First-principles data

r²SCAN run on monoclinic Ir₂Nd₅ (C2/c, No. 15) finished: superconducting energy gap in the absence of 4f moments = 0.39 meV, superconducting gap spread without 4f moments = 30 %, London magnetic penetration depth with 4f moments neglected = 120 nm, SC coherence length (4f electrons treated as nonmagnetic) = 71 nm, phonon-enhanced Sommerfeld coefficient = 27 mJ/(K² mol of formula units), N_↑(E_F) + N_↓(E_F) = 0.92 per eV per atom
r2SCAN+U run on CoFeCrO4 (Imma), at 600 K finished: a-axis lattice thermal conductivity = 12 W m-1 K-1, κ_lat (b axis) = 14 W m-1 K-1, LTC along the c-axis = 11 W m-1 K-1